First-principles data

Crystal & Case & Theory & Remark & Result \\
\hline
amorphous InGaZnO4 with a low mass density of 4.75 g cm⁻³ & O atom (bonded to 2 Ga and 1 Zn; 2.82 Å from the defect) at an O vacancy holding one H (charge -1; as H on metal; the missing O was bonded to 2 In and 1 Ga; nearest metals Ga at 1.7 Å, In at 2.6 Å, Ga at 3.2 Å, Zn at 3.3 Å and In at 3.5 Å) & LAK on r2SCAN geometries & such values missed their lab check; a learned potential made the glass; it may ionize in a larger cell; metals trap two of the electrons, and in HSE06 such forms are almost never as stable as charge +1; the sign means little, as η is near 1 & C_Q (e²qQ/h) of ¹⁷O -4.65 MHz \\
amorphous In-Ga-Zn oxide (In:Ga:Zn = 3:2:1) & O atom (bonded to 1 In and 2 Ga; 3.50 Å from the defect) at interstitial H (charge -1; as H on metal; nearest metals Zn at 1.8 Å, In at 1.9 Å, Ga at 2.9 Å, Zn at 3.1 Å and In at 3.1 Å) & r²SCAN & such values missed their lab check; a learned potential made the glass; usually not the lowest form at this charge & C_Q (e²qQ/h) of ¹⁷O -3.64 MHz; electric field gradient asymmetry parameter 0.78 \\
a-InGaZnO (In:Ga:Zn = 4:2:3) & O atom (bonded to 3 In at 2.08 to 2.15 Å), melt-quench model no. 2, without defects & LAK on r2SCAN geometries & such values missed their lab check; a learned potential made the glass & C_Q (e²qQ/h) of ¹⁷O 4.89 MHz \\
a-InGaZnO (In:Ga:Zn = 2:1:1) & O atom (bonded to 3 In at 2.05 to 2.09 Å), melt-quench model no. 3, without defects & r²SCAN & such values missed their lab check; a learned potential made the glass & C_Q (e²qQ/h) of ¹⁷O 4.75 MHz; electric field gradient asymmetry parameter 0.29 \\
a-InGaZnO (In:Ga:Zn = 3:1:1) & O atom (bonded to 1 Ga and 2 Zn; 2.68 Å from the defect) at an O vacancy (charge +2; the missing O was bonded to 1 In and 3 Zn; nearest metals Zn at 2.2 Å, Zn at 2.6 Å, In at 2.7 Å, Zn at 2.7 Å and Zn at 3.3 Å) & r²SCAN & such values missed their lab check; a learned potential made the glass & C_Q (e²qQ/h) of ¹⁷O -4.02 MHz; electric field gradient asymmetry parameter 0.87 \\
amorphous In-Ga-O with In:Ga = 1:1 & O atom (bonded to 3 In and 1 Ga; 3.54 Å from the defect) at interstitial H (charge -1; as H on metal; nearest metals Ga at 1.6 Å, Ga at 2.0 Å, Ga at 2.8 Å, In at 3.2 Å and In at 3.2 Å) & LAK on r2SCAN geometries & such values missed their lab check; a learned potential made the glass; usually not the lowest form at this charge & C_Q (e²qQ/h) of ¹⁷O -2.21 MHz \\
a-InGaZnO (In:Ga:Zn = 10:1:1) & O atom (bonded to 4 In; 2.87 Å from the defect) at interstitial H (charge +1; as a hydroxyl; nearest metals Zn at 2.2 Å, In at 2.6 Å, In at 2.7 Å, In at 2.8 Å and In at 2.9 Å) & r²SCAN & such values missed their lab check; a learned potential made the glass & C_Q (e²qQ/h) of ¹⁷O 3.54 MHz; electric field gradient asymmetry parameter 0.42 \\
a-InGaZnO (In:Ga:Zn = 2:1:2) & O atom (bonded to 2 In, 1 Ga and 1 Zn; 3.23 Å from the defect) at interstitial H (charge +1; as a hydroxyl; nearest metals In at 2.5 Å, Zn at 2.7 Å, In at 2.8 Å, Ga at 2.9 Å and In at 3.1 Å) & r²SCAN & such values missed their lab check; a learned potential made the glass & C_Q (e²qQ/h) of ¹⁷O -2.17 MHz; electric field gradient asymmetry parameter 0.19 \\